Task: estimate the r2SCAN+D3(BJ) result for SnTiPtSe6 (P-31c).
Answer: energy relative to the P312 order -3.348 meV/atom

Q: What does LDA give for YZrSbO6 (P-31c) (remark: doubtful: it includes the strain energy of another functional's geometry)?
A: The energy relative to the P312 order is -2.409 meV/atom.

Task: estimate the r2SCAN result for NaLiCuF6 (sodium lithium copper fluoride) (P-31m) (remark: doubtful: it includes the strain energy of another functional's geometry).
Answer: energy relative to the P312 order 151.8 meV/atom

Task: estimate the MS0 result for CdGeTeO6 (P-31m) (remark: doubtful: it includes the strain energy of another functional's geometry).
Answer: energy relative to the P312 order 217.2 meV/atom